Compound; Space group; Functional; Remark; Result
LaTaO4; I41/a; DFT-r2SCAN; -; bulk modulus B 117 GPa
CoNi₁₄Pt; Amm2, #38; DFT-r2SCAN; -; "per-atom electron population of the occupied Co(3d) states 7.7; Co 3d-band center vs. E_F (occupied states) -2.95 eV; per-atom electron population of the occupied Ni(3d) states 8.8; Ni 3d-band center vs. E_F (occupied states) -2.34 eV; per-atom electron population of the occupied Pt(5d) states 9.0; Pt 5d-band center vs. E_F (occupied states) -4.52 eV"
Ba₂DyReO₆; Fm3̄m, #225; DFT-r2SCAN; 4f moments left out; "volume dependence of the magnetic moment, ∂ln m/∂ln V 0.39; bulk modulus B 157 GPa"
Co3AlSi5; C2/c; DFT-r2SCAN; -; "reflectivity (450 nm) 32 %; reflectivity (550 nm) 31 %; reflectivity (633 nm) 48 %; reflectivity (650 nm) 52 %"
CsNaNbF₆; P3̄1c, #163; DFT-HSE06; -; largest magnitude of the magnetisation integrated over one Nb-centred atomic sphere 0.50 Bohr magnetons
Gd₂Ni₂Cu; Immm, #71; DFT-r2SCAN; -; net magnetic moment μ 3.0 μB per atom
Ag4TeS5; I4/m; DFT-r2SCAN; -; "11 component of the elastic stiffness tensor in Voigt notation 92.1 GPa; 12 component of the elastic stiffness tensor in Voigt notation 50.7 GPa; 13 component of the elastic stiffness tensor in Voigt notation 57.7 GPa; 33 component of the elastic stiffness tensor in Voigt notation 162 GPa; 44 component of the elastic stiffness tensor in Voigt notation 20.6 GPa; 66 component of the elastic stiffness tensor in Voigt notation 19.2 GPa"
Tl2Hf(BO3)2; R-3m; r²SCAN+rVV10; -; "first-neighbor distance r(B–O) 1.37 Å; first-neighbor distance r(Hf–O) 2.07 Å; first-neighbor distance r(Tl–O) 2.87 Å"